First-principles data

crystal  case  functional  calculated widest band gap in the vicinity of the Fermi level [eV]  calculated occupied-unoccupied gap [eV]  total spin moment m_s of the cell [μB]  maximum local spin moment [μB]
wurtzite-derived ZnSiN2  ruthenium at the zinc position, 12.5% Ru-doped  HSE06  2.332  2.332  2  1.260